First-principles data

## ZnHf2C (P63/mmc, no. 194)
PBE results
net magnetic moment μ: 0.00 μB per atom

## Zn2P2Se6 (P-31m)
vdW-DF3-opt2 results
ΔHf: -0.27 eV per atom

## ThPo (Pm-3m, no. 221)
isotropic Eliashberg theory in PBEsol results
Tc (isotropic Migdal–Eliashberg): 0.0 K

## Cd2HgPt (I4/mmm, no. 139)
r²SCAN results
calculated band gap Eg: 0.00 eV

## NbO5P (Cc, no. 9)
r²SCAN results
ΔHf: -2.68 eV per atom

## Bi2Rb2O5 (P4/mmm, no. 123)
r²SCAN results
minimum plasma frequency over polarization directions: 0.65 eV
integrated solar absorptance A_sol of an optically flat surface: 57 %
negative of the ratio of the real to the imaginary part of the permittivity at 633 nm: 0.00
R(633 nm): 40 %
visible light transmittance of a film 10 nm thick: 88 %
variation of reflectance R with polarisation at 633 nm: 40 points

## PtSrBa (R3m, no. 160)
r²SCAN results
ΔHf: -0.70 eV per atom

## Zr2S (Pnnm, no. 58)
r2SCAN+rVV10, from the optical spectrum results
free-carrier plasma energy: 2.00 eV